DFT results

amorphous indium gallium zinc oxide with an atomic ratio of In:Ga:Zn = 2:3:1, O atom (bonded to 1 Ga and 2 Zn at 1.83 to 1.98 Å), no defects, quench #8 | r2SCAN (remark: such values missed their lab check; a learned potential made the glass) | ¹⁷O NMR quadrupolar coupling parameter C_Q 3.67 MHz | EFG asymmetry parameter η 0.66
reactant-side complex (gas-phase protolysis, ScBrF$_2$ + HF → ScF$_3$ + HBr), singlet state | ωB97M-V//ωB97X-D3(BJ) (remark: not checked against measurements) | H$_{rel}$ (298 K, separated reactants as zero) -79.3 kJ mol⁻¹
displacement of 2 H$_2$O from aqueous [Ir(H$_2$O)$_6$]³⁺ by one C$_5$H$_7$O$_2$⁻ anion to form [Ir(C$_5$H$_7$O$_2$)(H$_2$O)$_4$]²⁺, ligand, in any protonation state: acetylacetonate | ωB97M-V/SMD//B3LYP-D4 with 12 explicit outer waters (remark: this method missed its lab check; the method's mean absolute error on like measurements is 2.5 log units) | lg K for complex formation at 25 °C 14.5 | standard Gibbs energy of reaction (Δ$_r$G°) at 25 °C -83.0 kJ mol⁻¹
binding of neutral C$_5$H$_8$O$_2$ to [Ru(OH)$_4$(H$_2$O)$_2$] in water yielding [Ru(C$_5$H$_7$O$_2$)(OH)$_3$(H$_2$O)] and 2 H$_2$O, ligand, in any protonation state: acetylacetonate | PBE0-D3(BJ)/SMD//B3LYP-D4 with no outer waters (remark: not checked against measurements, and ωB97M-V/SMD's mean absolute error on binding constants is 9.3 log units) | log K$_{eq}$ at 25 °C 10.3
F-covered AlN(0001) (3 F per 4 topmost Al), B atom (bonded to 3 Cl, and to F of the surface) of intact adsorbed BCl3, at a coverage of 1.00/nm² | PBEsol ΔSCF on r2SCAN+rVV10 geometries (remark: its lab check passed, but had no case like this; the slab has an unscreened polarization field; the slab's own field lowers the top's lines by roughly 0.55 eV against the substrate's; a bond of the surface opens) | B 1s core ionization energy (relative to the vacuum level of the surface with no adsorbate, calibrated using one experimental peak) 200.40 eV
rocksalt MgO, Sc$_{\mathrm{Mg}}$–H$_{\mathrm{i}}$ center, charge +1, spin 1/2, about C3v symmetry, nucleus: O with 1 H at 1.98 Å, 5 Mg at 2.08 to 2.23 Å and 1 Sc at 2.13 Å, 1.98 Å from the atom with the most spin, mean of 3 alike | r2SCAN on HSE06 geometries (remark: this charge is never the stable one; in a test radical the isotropic part was over 25% off the all-electron value) | isotropic ¹⁷O hyperfine constant A$_{iso}$ -59.4 MHz | axial component of the ¹⁷O hyperfine tensor, (A∥ − A$_{iso}$)/2 -16.9 MHz
BeSe [F$\bar{4}$3m], under uniaxial tension along [110], all other stress components relaxed | r2SCAN | dilatation at 30% applied strain in tension 13.4 %
reaction Ir(MeCp)(cod)* + O* → Ir(MeCp)* + cyclo[CH(O)CH2CH2CHCHCH2CH2CH]* on Ir(111) precovered with 5.0 O per nm², 1.61 nm² cell, cod: 1,5-cyclooctadiene | r2SCAN+rVV10//rev-vdW-DF2 (remark: the same calculation in rev-vdW-DF2 missed its lab check on clean surfaces' barriers; DFT didn't follow the whole path) | activation energy E$_a$ (reference: reactants adsorbed separately) 2.44 eV
ZrC [Fm$\bar{3}$m], under uniaxial tension along [100], all other stress components relaxed | r2SCAN (remark: past the first instability in r2SCAN) | transverse strain ε$_⊥$ orthogonal to [010] and the load under an applied tensile strain of 25% -2.7 % | transverse strain ε$_⊥$ orthogonal to [010] and the load under an applied tensile strain of 27.5% -2.9 %
a-InGaO (In:Ga = 1:5), Ga atom (bonded to 4 O; 2.88 Å from the defect) at an O vacancy (charge +2; the missing O was bonded to 2 Ga; nearest metals Ga at 2.7 Å, Ga at 2.7 Å, Ga at 2.9 Å, Ga at 2.9 Å and Ga at 3.4 Å) | r2SCAN (remark: not checked against measurements; a learned potential made the glass; includes a lasting rearrangement of the glass; without the cell's charged background, about 0.2 eV higher per unit of positive charge; with the core hole its sign may differ) | Ga 1s XPS binding energy shift (initial-state approximation) referenced to the mean of all Ga sites in the defect-free film -0.21 eV | change in the atom's initial-state Ga 1s binding energy on introducing the defect -0.30 eV
N vacancy near the interface of Si$_3$N$_4$ on polar GaN surfaces, 6.0 Å deep in GaN from interface 2, the N-polar (000$\bar{1}$) face of GaN in contact with Si$_3$N$_4$, 4-fold Ga coordinated | HSE06 (remark: one site in one model; this method missed its lab check) | isotropic Ga-69 hyperfine coupling constant of the atom with the largest spin density, charge state 0 1033.0 MHz
HfSiO$_4$ [I4$_1$/amd], F$_{\mathrm{O}}$–Ti$_{\mathrm{Hf}}$ center, most stable configuration of each charge state | DD-r2SCAN (remark: not checked against measurements) | Ω$_{rel}$ at q = 0 -0.9 Å^3